Computed values

Ca2Cu2Al (space group C2/c, No. 15); DFT-r2SCAN; calculated bandgap: 0.00 eV
Ti4NbRh5 (space group P4/mmm, No. 123); DFT-r2SCAN; calculated bandgap: 0.00 eV
Mn24Fe5 (space group Fmm2, No. 42); DFT-r2SCAN; calculated bandgap: 0.00 eV
MgMn(SeO4)2 (space group I-4m2, No. 119); DFT-HSE06; calculated bandgap: 4.15 eV
Cs3Mg2HgCl9 (space group P-3m1); DFT-HSE06; calculated bandgap: 3.39 eV
fcc Ni; DFT-HSE06; calculated bandgap: 0.00 eV; vs expt.: band gap 0 eV (a metal, no gap)
Y4PdSi3 (space group Pmm2, No. 25); DFT-HSE06; calculated bandgap: 0.00 eV
FeC4PH12Br4 (space group F-43m, No. 216); DFT-HSE06; calculated bandgap: 3.28 eV
WO3 (space group R-3c, No. 167); DFT-HSE06; calculated bandgap: 2.15 eV; vs expt.: WO3 (P21/c): band gap 2.68 eV (bulk)
Na2CrNpO6 (space group P2_1/c, No. 14); DFT-HSE06; calculated bandgap: 1.77 eV
CsBrF4 (space group C2/c, No. 15); DFT-HSE06; calculated bandgap: 5.38 eV
Ba2As2O7 (space group P-1); DFT-r2SCAN; calculated bandgap: 4.40 eV